Calculations on Hf2Zr2Ni3As8 in P-4m2 with WC yield an electronic density of states near the Fermi level (within about 0.4 eV) of 0.432 states/eV per atom.

Calculations on an atomically thin sheet of NiRe2O8 (nickel perrhenate) in P-3m1, trigonal (layer count 2) with HISS yield a reciprocal of the direction-averaged inverse hole effective mass of 2.418 m0 and a largest on-site spin moment of 1.785 μ_B.

With DFT-HSE06, we obtain for the (010) face of BiSrO2Br in P21/m, monoclinic (8.5 Å thick) a surface energy per unit area of 0.43 J m-2.

Calculations on PbSnLi4S4Se2 in Cm, monoclinic with DFT-r2SCAN yield a formation energy per atom of -0.95 eV atom⁻¹.